At the HSE06 level, the lithium-vacancy pair (LiAl–VN) in aluminum nitride (charge -2, spin 1/2, about Cs symmetry, nucleus: Al with 3 N at 1.90 to 1.92 Å, with the most spin) (remark: the isotropic part lacks core polarization) shows an a_iso(²⁷Al) of 464 MHz and a b(²⁷Al) = (A_∥ − A_iso)/2 of 24.9 MHz. At the HSE06 level, aluminum-site lead (PbAl) in corundum (aluminium oxide) (charge 0, spin 1/2, about C3 symmetry, nucleus: Al with 6 O at 1.88 to 1.96 Å, 2.96 Å from the atom with the most spin) (remark: the isotropic part lacks core polarization) shows an a_iso(²⁷Al) of -2.72 MHz and a b(²⁷Al) = (A_∥ − A_iso)/2 of 0.38 MHz.